Computed values

Formula	Space group	Case	Theory	Remark	Result
SrMg2In6	Immm	-	DFT-HSE06	-	calculated VBM–CBM gap 0.00 eV
Y2ScGe2(100) surface	P4/mbm	7.3 Å film	HISS	doubtful: it includes the strain energy of another functional's geometry	γ_surf 1.62 J/m2
CaRh3Ge2	P6/mmm	-	DFT-PBEsol	-	bulk modulus 155 GPa
CaNiAsN	P4/nmm	Sr substituting for Ca (Sr_{Ca}), 1 in 8	PBEsol+DMFT	-	largest lasting magnetic moment of any d shell in the paramagnetic regime 0.026 Bohr magnetons; maximum short-time (τ = 0) d-shell moment 0.802 Bohr magnetons
RuNi2Cu(11-20) surface	R3m	3.8 Å film	DFT-PBEsol	-	spin polarisation near the Fermi level -42.57 %; highest spin magnetic moment among all atomic sites 0.629 Bohr magnetons
WAg(110) surface	Cmme	10.3 Å film	DFT-HSE06	doubtful: it includes the strain energy of another functional's geometry	γ_surf 1.99 J/m2
Cd3ZnTe4	I-42m	Hg substituting for Cd (site 1 of 2), 1 in 12	HLE17	-	calculated widest gap in the density of states around E_F 1.286 eV; calculated E_LUMO − E_HOMO 1.286 eV
Sr2Cu(010) surface	Pnma	6.4 Å film	DFT-r2SCAN	-	workfunction 2.72 eV
BiInTe3	Cm	-	DFT (LDA)	-	mean atomic volume 31.4 Å3/atom
Sc2AlNbO7	Cm	-	DFT-PBEsol	doubtful	average electron effective mass 2.29 m0
CoPd2Ni4(11-20) surface	R3m	6.4 Å film	optPBE-vdW	-	mean density of states in a window of roughly ±0.2 eV centred on E_F 1.505 states/eV per atom; spin polarisation near the Fermi level -72.60 %; highest spin magnetic moment among all atomic sites 1.937 Bohr magnetons
Ba3Pd3Cu	C2/m	-	r²SCAN+SOC	-	mean density of states in a window of roughly ±0.4 eV centred on E_F 0.362 states/eV per atom
La5RuSn2	-	film, in (010) orientation,, about 12 Å thick (on the ordered crystal's own axes)	DFT-HSE06	-	calculated VBM–CBM gap 0.00 eV
LaPd2Ga(10-10) surface	P63/mmc	11.4 Å film	HISS	-	calculated VBM–CBM gap 0.00 eV
RbCrSe2	R3m	-	DFT-PBEsol	-	mean atomic volume 23.9 Å3/atom
Cu4Tl3InTe8	C2	-	SevenNet-l3i5 (machine-learned potential)	-	G_H 12.81 GPa; isotropic Young's modulus in the Voigt–Reuss–Hill (VRH) scheme 35.01 GPa; maximum phonon frequency at Γ (simulation cell) 165.0 1/cm; ΔE_mix vs. I-42d CuInTe2 and I-42d CuTlTe2 -1.804 meV per atom; ν_H 0.367; polycrystalline longitudinal sound velocity 3.061 km/s
CaNbRh2(110) surface	P4/mmm	11.1 Å film	DFT-PBEsol	-	workfunction 3.59 eV
HgSnS(010) surface	P21/m	11.9 Å film	DFT-PBEsol	-	ionization energy 4.27 eV
SrPd5Bi2	-	film, in (001) orientation,, about 12 Å thick (on the ordered crystal's own axes), with Pb for the outermost Bi	DFT-PBEsol	-	mean density of states in a window of roughly ±0.2 eV centred on E_F 0.818 states/eV per atom
L12 NbRu3	Pm-3m	-	DFT-HSE06	-	mean density of states in a window of roughly ±0.4 eV centred on E_F 0.849 states/eV per atom
SnPt2S2Se4	P3m1	neutral missing Se atom (v_{Se}) (site 2 of 4), 36-atom cell	HSE12	-	calculated widest gap in the density of states around E_F 0.284 eV; calculated E_LUMO − E_HOMO 0.284 eV
TiMo7	R-3m	neutral Ti-on-Mo antisite defect (Ti_{Mo}) (site 2 of 3), 32-atom cell	DFT-HSE06	-	mean density of states in a window of roughly ±0.4 eV centred on E_F 0.456 states/eV per atom
Y2Ge	P31m	neutral Ge vacancy (site 2 of 2), 27-atom cell, Y-rich	DFT-PBEsol	-	formation energy E_f 1.06 eV
YSc2N3(100) surface	Cmcm	11.4 Å film	DFT-PBEsol	-	γ_surf 1.61 J/m2